r2SCAN+rVV10 gives the CoSi2(111)/1L TiS3 contact a unrelaxed work of separation of 0.430 J/m², a spacing of 2.93 Å, a work function of the contact of 5.21 eV and a change of vacuum level on adding the sheet of -0.209 eV.